At the DFT-r2SCAN level, BaMnO₈Sb₂ in C2/m (spins parallel) shows a net spin moment of 0.2 μB/atom.
At the DFT-r2SCAN level, Co₂Ni₂Ru₃ in R-3m shows a net spin moment of 0.7 μB/atom.